intermetallic Co3Pd in I4/mmm; HISS; calculated VBM–CBM gap: 0.0 eV
Sr9Al8SnSi18 (strontium aluminum tin silicide) in P1, middle one of the dopant pairs; DFT (r2SCAN); shortest Sn···Sn pair distance d_min: 4.207 Å
MnPt2Se6 (manganese platinum selenide), neutral Se-on-Pt antisite defect in a sheet, supercell of 27 atoms; DFT (r2SCAN); valence band maximum below the vacuum level: 5.7 eV
PrGeSi in Imma, (110) surface plane, 4.3 Å thick film; DFT (PBEsol) (remark: doubtful); electronic DOS in a window of about ±0.2 eV centered on the Fermi energy: 2.430 states/eV per atom; near-EF spin polarization: 25.65 %; largest local spin magnetic moment μ_spin: 2.203 μ_B
CaPdNiP2 in I-4m2, (100) surface, 8.0 Å film; DFT (r2SCAN); electronic DOS in a window of about ±0.2 eV centered on the Fermi energy: 0.405 states/eV per atom
MgTiAuAg in F-43m; GAM; electronic DOS in a window of about ±0.2 eV centered on the Fermi energy: 0.582 states/eV per atom; Fermi velocity averaged over the Fermi surface: 3.325 10⁵ m/s
intermetallic Co3Al4 in R3m; hybrid DFT (HSE06) (remark: doubtful: it includes the strain energy of another functional's geometry); heat of formation: -0.1 eV/atom
intermetallic Pd4SnPb in Pmn21; PET-MAD-S 1.6 (machine-learned potential); bulk modulus K: 110 GPa
γ-Ti3O5 in C2/c; GFN1-xTB (tight binding); electronic DOS in a window of about ±0.4 eV centered on the Fermi energy: 1.375 states/eV per atom
Zr3CuP (zirconium copper phosphide) in Cmcm; DFT (r2SCAN); heat of formation: -0.7 eV/atom
intermetallic Ru2Rh2NiAl5 in P4mm, (110) surface plane, 6.3 Å thick film; hybrid DFT (HSE06); vacuum work function: 4.8 eV
CaTaN2 in R-3m, (11-20) surface, 9.4 Å film; rev-vdW-DF2; electronic DOS in a window of about ±0.2 eV centered on the Fermi energy: 0.266 states/eV per atom